Computed values

compound & space group & case & theory & remark & result \\
\hline
RuPu (110) & Pm$\bar{3}$m & 9.4 Å thick film & WC & doubtful & calculated band gap 0.00 eV \\
Pb$_{6}$SSe$_{2}$Te$_{3}$ & P3m1 & neutral Pb vacancy ($\mathrm{V_{Pb}}$) (site 4 of 6), 36-atom host supercell, chemical potentials taken from the elemental phases & optB86b-vdW & doubtful: it includes the strain energy of another functional's geometry & defect formation energy 2.20 eV \\
Co$_{2}$Y$_{3}$ & - & (0001) film, thickness ≈ 12 Å, Dy substituted for the outermost Y & PBEsol & - & density of states within about 0.2 eV of the Fermi level 2.112 states/eV per atom; spin polarisation near the Fermi level -69.25 %; largest spin moment on one atom 4.644 μB \\
SrCO$_{3}$ & Ama2 & - & RS-DDH & - & calculated widest gap near the Fermi level 8.584 eV; calculated gap between filled and empty levels 8.584 eV \\
ordered Ga$_{0.5}$Al$_{0.5}$As$_{0.5}$Sb$_{0.5}$ (11$\bar{2}$0) & R3m & 4.2 Å thick film & HSE03 & - & electron affinity 3.57 eV \\
alpha-PbO2-type GeO2 & Pbcn & Be substituting for Ge, 1 in 16 & PET-OMat-S (machine-learned potential) & - & substitution energy 2.10 eV \\
PdTa$_{3}$ (100) & Cmmm & 5.2 Å thick film & PBEsol & - & density of states within about 0.2 eV of the Fermi level 1.132 states/eV per atom \\
ordered Cd$_{0.8}$Hg$_{0.2}$S$_{0.6}$Te$_{0.4}$ (010) & Cm & 4.3 Å thick film & SCAN+rVV10 & - & ionization potential 5.82 eV \\
AgAuBaGe$_{2}$ (100) & I$\bar{4}$m2 & 4.6 Å thick film & HSE06 & doubtful: it includes the strain energy of another functional's geometry & surface energy 0.71 J/m² \\
CrU$_{2}$N$_{3}$ (010) & Immm & 7.4 Å thick film & LDA & doubtful & surface energy 2.67 J/m² \\
ZnAuFe & P4/nmm & - & r2SCAN+rVV10 & - & density of states within about 0.2 eV of the Fermi level 0.451 states/eV per atom; spin polarisation near the Fermi level -37.65 %; largest spin moment on one atom 2.834 μB \\
Al$_{4}$CoRh$_{3}$ & P4/mmm & neutral O in an interstitial position ($\mathrm{O_{i}}$), supercell size: 32 atoms & r2SCAN & - & largest shift of a host atom 0.398 Å \\
Al$_{2}$Co$_{3}$Mo$_{3}$ (10$\bar{1}$0) & R32 & 8.0 Å thick film & SOGGA & doubtful: it includes the strain energy of another functional's geometry & surface energy 2.64 J/m² \\
Hf4InC2Sb & P-6m2 & - & HLE17 & - & density of states within about 0.2 eV of the Fermi level 0.388 states/eV per atom \\
VH$_{4}$O$_{2}$ICl & Cm & - & LDA+U & not the ground state & largest spin moment on one atom 2.601 μB \\
AgPt$_{6}$Zr & P4/mmm & neutral Pt vacancy ($\mathrm{V_{Pt}}$) (next to 4 Ag and 8 Pt), 32-atom host supercell, chemical potentials taken from the elemental phases & MS2 & doubtful: it includes the strain energy of another functional's geometry & defect formation energy 1.84 eV \\